Calculated properties

We ran rev-vdW-DF2//r2SCAN+rVV10 on the ligand transfer F* + B(CH3)3 → CH3* + BF(CH3)2, which hands CH3 to a top Ga atom (originally bonded to 5 F) on GaF3(01-12) at its fivefold site (A = 2.01 nm² per surface cell) (remark: r2SCAN+rVV10 missed its lab check on barriers; a lower path may exist; a more strongly bound state lies off this path) and found that its overall activation energy with desorption included, taken as the largest climb from any state to a later one is 0.90 eV.
When gaseous AsH(NH2) (name: amidohydridoarsenic) is calculated with binary-encounter-Bethe (BEB) theory on G0W0 levels//ωB97X-D3(BJ) (remark: not checked against measurements), the peak position of the electron-impact ionization cross section is 63 eV.
We ran rev-vdW-DF2 on AlCl3* on Al/Co-terminated CoAl(110) with Co* preadsorbed at 17.6 nm⁻² (lateral cell area: 0.91 nm²) (remark: an adsorbed state may be short-lived; it may split as it lands) and found that its Bader charge on the adsorbate (net) is -0.08 e, its Δφ on adsorption is 0.30 eV and its highest harmonic vibrational frequency of the adsorbate is 535 1/cm.
We ran r2SCAN on interstitial O near the interface of SiO2 on 4H-SiC(1-100) (0.1 Å into the amorphous SiO2 from interface 2, bonded to 3 Si at charge +2, bonded to 2 Si at charge -2) (remark: one site in one model; includes a wider rearrangement of the stack; the defect moves or rebonds away from this site; its depth differs with its charge; the same calculation in HSE06 missed its lab check) and found that its ε(+2/+1) − E_VBM, 4H-SiC is 0.30 eV.
When Au at an interstitial site in magnesium aluminate spinel (#227) is calculated with r2SCAN with HSE06 band edges (remark: a lower state may be missing; spin-orbit coupling matters here, and is left out; less sure for a partly filled d or f shell; an unsure finite-size correction; the carriers may be the host's own; a charge may not be stable; the host's gap may be too narrow), the (4+/3+) charge transition level above the VBM is 0.77 eV and the (4+/3+) charge transition level below the CBM is 6.41 eV.
We ran transition-state theory on rev-vdW-DF2//r2SCAN+rVV10 on the reaction C-H* + ZnEt2 → C-ZnEt* + C2H6 (ligand exchange on a hydrogen-ended surface) on diamond(111) with each uppermost C atom capped by one H atom (lateral cell area of 0.88 nm²) (remark: not checked against measurements) and found that its log10 of the surface reaction rate constant in s⁻¹, starting from the adsorbed state, at 300 °C is -10.3 and its log10 of the surface reaction rate constant in s⁻¹, starting from the adsorbed state, at 400 °C is -6.9.
When a parallel-stacked heterobilayer of MgBr2 on GaSe sliding from the AbbA BcA to the AbbA CaB configuration (stacking sequence read from the bottom up, capital letters denote anions, lattice-matched by strain) is calculated with LDA (remark: not checked against measurements), the unit-cell parameter is 3.723 angstrom, the shift in the vacuum electrostatic potential step, Δ(V_above − V_below) is 20.5 mV, the switchable 2D polarization (half the absolute change in out-of-plane dipole moment per unit area) is 0.091 pC/m, the interlayer sliding barrier from the AbbA BcA stacking is 11.90 meV per unit cell, the sliding barrier per area (out of AbbA BcA stacking) is 0.991 meV/Å² and the sliding energy barrier from AbbA CaB stacking is 10.14 meV per unit cell.
We ran r2SCAN on HSE06 geometries on a defect pair of an O-for-N substitution and a Zr-for-Al substitution in wurtzite aluminum nitride (charge -1, spin 1/2, about Cs symmetry, nucleus: Al with 4 N at 1.88 to 1.90 Å, 5.32 Å from the atom with the most spin, mean of 2 alike) and found that its ²⁷Al CQ is 1.61 MHz and its spin-up minus spin-down electron count in the atom's Voronoi cell is 0.005 electrons.
We ran HSE06 on a Br-for-As substitution in Al8SbAs7 (#216) (ordered-alloy host, defect on the 24g position with 4 Al neighbours (mean distance 2.47 Å), pure elements as chemical-potential references, Δμ = 0) (remark: not checked against measurements) and found that its midgap formation energy is 1.30 eV, its stable charge state q at midgap EF is 2 e, its energy of formation for net charge +2 with the electron chemical potential at the VBM is -0.36 eV and its energy of formation for net charge 0 with the electron chemical potential at the VBM is 1.90 eV.
We ran transition-state theory with Eckart tunneling on PBE0-D3(BJ)//ωB97X-D3(BJ) on the gas-phase abstraction Pt(CH3)2(cod) + NH2 → Pt(cyclo[CH2CH2CHCHCH2CHCHCH])(CH3)2 + NH3 (cod: 1,5-cyclooctadiene) (remark: not checked against measurements) and found that its base-10 logarithm of the limiting high-pressure rate constant k∞ in cm³ molecule⁻¹ s⁻¹ at 100 °C is -13.3, its base-10 logarithm of the limiting high-pressure rate constant k∞ in cm³ molecule⁻¹ s⁻¹ at 200 °C is -13.2, its base-10 logarithm of the limiting high-pressure rate constant k∞ in cm³ molecule⁻¹ s⁻¹ at 300 °C is -13.1 and its base-10 logarithm of the limiting high-pressure rate constant k∞ in cm³ molecule⁻¹ s⁻¹ at 400 °C is -13.1.
When the band of the bend of SiH bonded to three Si (4 modes per cell) beside the reacting site before the step SiH2Cl2(g) → SiHCl2* + H* (at two neighbouring top atoms (bare Si and bare Si)) on otherwise hydrogen-terminated Si(111) surface (A_cell = 1.2 nm²) is calculated with rev-vdW-DF2 (remark: not checked against measurements), the out-of-plane IR intensity per cell is 0.0 km/mol.
We ran r2SCAN-D4/SMD//B3LYP-D4 on Ge(OH)F2–SiH3 + H2O (aqueous Ge–Si cleavage, SiGe cluster model) (+3 explicit H2O, pure H2O, associative) (remark: this method missed its lab check) and found that its Gibbs energy change ΔG for forming the prereaction complex from the separated reactants at 25 °C is 9.7 kJ mol⁻¹, its Gibbs energy of activation for TS1 measured from the separated reactants (Ge-O formation and H transfer, 25 °C) is 41.8 kJ mol⁻¹, its Gibbs energy of the addition intermediate at 25 °C measured from the isolated reactants is 10.1 kJ mol⁻¹, its Gibbs free energy of TS2 (Ge–Si bond cleavage with H transfer) relative to the separated reactants at 25 °C is 162.3 kJ mol⁻¹ and its relative free energy of the product complex (PC) at 25 °C, with the sum of the isolated reactants set to zero is -5.5 kJ mol⁻¹.
When the dissociation of SiCl3N(C(CH3)(NCH3))(CH3)* into SiCl2N(C(CH3)(NCH3))(CH3)* and Cl* on Co/Si-terminated CoSi2(110) is calculated with optB88-vdW//rev-vdW-DF2 (remark: the same calculation in rev-vdW-DF2 missed its lab check; the saddle is mainly another motion than the bond's breaking), the ETS relative to the gas-phase reactant is -0.40 eV.
We ran transition-state theory on r2SCAN+rVV10 on one N2 molecule in amorphous HfAl2O5 (at one cell's bottleneck, centred 1.89 Å from the nearest atom of the undisturbed glass, closest contact N to O 2.03 Å) (remark: not checked against measurements; a learned potential made the glass; for the intact gas, which may also react with the glass; the gas reacts beyond the saddle; the gas is partly an ion, which semilocal DFT favours; a lower path may be missing; uncertain by an order of magnitude or more; a real film may be far more permeable) and found that its log₁₀ gas permeability in mol·m/(m²·s·Pa), that cell, dilute limit, 25 °C is -108.6, its log₁₀ gas permeability in mol·m/(m²·s·Pa), that cell, dilute limit, 200 °C is -74.4 and its log₁₀ gas permeability in mol·m/(m²·s·Pa), that cell, dilute limit, 400 °C is -57.0.
We ran ωB97M-V//ωB97X-D3(BJ) on the gas-phase dissociation SbCl3(PMe3) → SbCl3 + PMe3 (remark: not checked against measurements) and found that its ΔE_diss(0 K) is 0.56 eV.
When gaseous SnMe3(CH2SiMe3) (name: trimethyl(trimethylsilylmethyl)tin) is calculated with G0W0@ωB97X-D3(BJ)//ωB97X-D3(BJ), the vertical ionization energy from occupied level 1 (counted from the HOMO, degenerate levels as one) is 9.5 eV.
We ran LAK on r2SCAN geometries on an O atom (bonded to 1 Ga and 3 Zn; 2.95 Å from the defect) at an O vacancy holding one H (charge +1; as H on metal; the missing O was bonded to 1 Ga and 2 Zn; nearest metals Ga at 1.7 Å, Zn at 1.9 Å, Zn at 3.3 Å, Zn at 3.3 Å and Ga at 3.3 Å) in amorphous GaZnO_x (Ga/Zn = 1/2) (remark: such values missed their lab check; a learned potential made the glass) and found that its ¹⁷O quadrupole coupling constant (C_Q) is 2.48 MHz.
We ran HSE06 on a defect pair of a C-on-Si antisite defect and a Si-on-C antisite defect in 4H-silicon carbide (#186) (lowest formation energy configuration for each q) (remark: not checked against measurements) and found that its V_rel (q = 0) is 4.4 Å^3, its rate of change of formation energy with (001) in-plane biaxial tensile strain at charge 0 is -113 meV/%, its lowest slope of formation energy vs. tensile strain among defect orientations, uniaxial stress along [100], charge 0 is -48 meV/% and its highest slope of formation energy vs. tensile strain among defect orientations, uniaxial stress along [100], charge 0 is -39 meV/%.
We ran harmonic transition-state theory on r2SCAN+rVV10//rev-vdW-DF2 on MoBr2* → MoBr* + Br* on the Mo/Si-terminated (110) surface of tetragonal MoSi2 (remark: the same calculation in rev-vdW-DF2 missed its lab check on barriers) and found that its log10 k_fwd (s⁻¹) at 200 °C is 0.8, its log10 k_fwd (s⁻¹) at 300 °C is 3.0, its log10 k_fwd (s⁻¹) at 400 °C is 4.5 and its log10 kb (s⁻¹ per site, unit coverages) at 300 °C is 8.8.
When a Zn atom (bonded to 5 O at 1.97 to 2.13 Å) in amorphous GaZnO_x (Ga/Zn = 2/1) (pristine, quenched model 7) is calculated with HSE06 on r2SCAN geometries (remark: such values missed their lab check; a learned potential made the glass), the ⁶⁷Zn quadrupolar coupling constant C_Q is 16.9 MHz.
We ran DD-PBE0 on HSE06 geometries on Ba on Hf's site next to Ta on Hf's site in monoclinic HfO2 (P21/c) (charge 0, spin 1/2, about C1 symmetry, nucleus: O with 2 Hf at 2.00 to 2.06 Å, 1 O at 2.04 Å and 1 Ba at 2.45 Å, 2.04 Å from the atom with the most spin) (remark: this charge is never the stable one) and found that its isotropic part of the ¹⁷O hyperfine tensor is -62.9 MHz, its ¹⁷O dipolar hyperfine coupling T (A∥ = a_iso + 2T) is -72.4 MHz, its quadrupolar coupling constant χ of oxygen-17 is -6.27 MHz and its spin-up minus spin-down electron count in the atom's Voronoi cell is 0.428 electrons.
We ran r2SCAN on an O atom (bonded to 1 In, 1 Ga and 2 Zn; 3.33 Å from the defect) at an O vacancy with one H 6.8 Å away (charge +1; as H on metal; the missing O was bonded to 2 In, 1 Ga and 1 Zn; the metals nearest to the vacant site are Zn at 1.9 Å, In at 1.9 Å, Ga at 2.3 Å, In at 2.5 Å and In at 3.4 Å) in amorphous In-Ga-Zn oxide (In:Ga:Zn = 3:2:1) (remark: such values missed their lab check; a learned potential made the glass; includes a lasting rearrangement of the glass) and found that its ¹⁷O quadrupole coupling constant (C_Q) is 2.02 MHz and its EFG asymmetry parameter η is 0.34.
When interstitial O (charge -2; 3.2 Å into the amorphous Si3N4 from the interface; nearest its centre are O at 0.0 Å, Si at 1.6 Å and Si at 1.7 Å) in a stack of SiO2 with an underlying Si3N4 layer is calculated with PBEsol on HSE06 geometries (remark: atoms' shifts narrowly missed their lab check; one small model of the interface; not converged with the cell's size), the change in initial-state N 1s binding energy caused by the defect at one atom 3.0 Å from its centre is -0.74 eV, the change in initial-state N 1s binding energy caused by the defect at one atom 3.1 Å from its centre is -0.88 eV, the change in initial-state Si 2p binding energy caused by the defect at one atom 3.1 Å from its centre is -0.63 eV and the change in initial-state Si 2p binding energy caused by the defect at one atom 3.5 Å from its centre is -2.13 eV.
When SiH3CH3* dissociating to SiH2CH3* + H* on Ni/Si-terminated NiSi(111) at 1.3 iPr-amd/nm² (1.54 nm² cell, iPr-amd: N,N'-diisopropylacetamidinate) is calculated with harmonic transition-state theory on optB88-vdW//rev-vdW-DF2 (remark: the same calculation in rev-vdW-DF2 missed its lab check on clean surfaces' barriers; only an estimate, as no saddle converged), the log10 kb (s⁻¹ per site, unit coverages) at 300 °C is 2.2 and the log10 of the unblocked reaction probability per gas-surface encounter at 300 °C (no blocking by the layer) is -1.9.
We ran HSE06 on r2SCAN geometries on interstitial He at the Lomer edge dislocation in germanium (Ge) (#227) (Burgers vector 1/2⟨110⟩, line along ⟨110⟩, glide plane (001), core structure: 5/7 ring, one defect per 16.1 Å of line) (remark: the same calculation in r2SCAN missed its lab check in Si; an electronic state is unsure; the crystal between the cell's cores is strongly sheared) and found that its dislocation binding energy of the defect with charge 0, positive if attractive is 0.54 eV.
We ran rev-vdW-DF2 on the reaction Si2H6* → SiH3SiH2* + H* on Si-terminated Mo3Si(110) precovered with 17.0 O per nm² (1.35 nm² cell) (remark: this method missed its lab check on clean surfaces' barriers; the layer has a lower arrangement that the search missed; the barrier may be too high, as the path starts above the reactants' lowest state; the surface itself rearranges; counts from the reactant's rearranged layer; the top may be too high, as its layer is in a higher form than the reactant's; the search may have missed a lower arrangement of the layer; may include a further rebuilding of the surface; it binds differently on the clean surface) and found that its transition-state destabilisation relative to the clean surface, both energies referenced to the gas (positive = less stable) is 5.07 eV.
We ran DLPNO-CCSD(T)/CBS//B3LYP-D4 plus ωB97M-V/SMD solvation on the aqueous cleavage of the Si-Ge bond of SiH2(GeH3)-GeH3 (a cluster model of SiGe) by F⁻ (2 further explicit waters, etchant at 1 mol/L, an alternative to the lowest path found, associative path) (remark: this method missed its lab check; rough, as a constrained structure stands in for a saddle; ωB97M-V's barriers for Ge and SiGe are far above those from measured etch rates) and found that its Δ‡G at 25 °C (greatest increase from the reactants or any preceding local minimum) is 74.0 kJ mol⁻¹.
We ran B2GP-PLYP-D3(BJ)//ωB97X-D3(BJ) on gaseous WCl5(py) (name: pentachloro(pyridine)tungsten) (remark: not checked against measurements) and found that its vertical IP is 7.70 eV, its IE_ad is 7.59 eV, its EA (vertical) is 2.71 eV, its adiabatic EA is 3.00 eV and its first VDE of the corresponding monoanion is 3.18 eV.
When the second transition state in the aqueous cleavage of the Si-O bond of Si(CH2CH2CF3)(OH)2-OSiH3 (a cluster model of a low-k film or a silane's monolayer) by acid hydrolysis with H3O⁺ (3 further explicit waters, etchant at 1 mol/L, associative path; at this point: Si-O breaks and H transfer) is calculated with ωB97M-V/SMD//B3LYP-D4, the Wiberg bond order between the central Si and the leaving O is 0.30, the partial charge on the central Si from IAO population analysis is 1.80 e and the partial charge on the leaving oxygen from intrinsic atomic orbital analysis is -0.85 e.
We ran detailed balance with unit sticking on r2SCAN+rVV10//rev-vdW-DF2 on CH3CHCH2 on the Al-terminated (10-11) surface of Ni2Al3 (remark: the same calculation in rev-vdW-DF2 missed its lab check on binding energies) and found that its log₁₀ of the desorption rate coefficient in s⁻¹ at 200 °C is 0.2, its log₁₀ of the desorption rate coefficient in s⁻¹ at 300 °C is 3.2 and its log₁₀ of the desorption rate coefficient in s⁻¹ at 400 °C is 5.3.
When a defect pair of a Si-for-Zr substitution and an O interstitial in monoclinic zirconia (#14) (charge -1, spin 1/2, about C1 symmetry, nucleus: O with 1 O at 1.99 Å and 3 Zr at 2.16 to 2.17 Å, 1.99 Å from the atom with the most spin) is calculated with HSE06 (remark: this charge is never the stable one), the p-orbital spin population in the atom's PAW sphere is 0.403 electrons.
When a Zn atom (bonded to 3 O; to 4 O without the defect; 1.85 Å from the defect) at an O vacancy with one H 2.3 Å away (charge -1; as H on metal; the missing O was bonded to 1 In and 3 Zn; the metals nearest to the vacant site are In at 1.5 Å, Zn at 1.7 Å, Zn at 1.9 Å, Zn at 2.4 Å and Zn at 3.4 Å) in amorphous InZnO_x (In/Zn = 1/1) is calculated with r2SCAN (remark: such values missed their lab check; a learned potential made the glass; it may ionize in a larger cell; metals trap two of the electrons, and in HSE06 such forms are almost never as stable as charge +1), the ⁶⁷Zn quadrupolar coupling constant C_Q is 22.0 MHz and the EFG asymmetry parameter η is 0.02.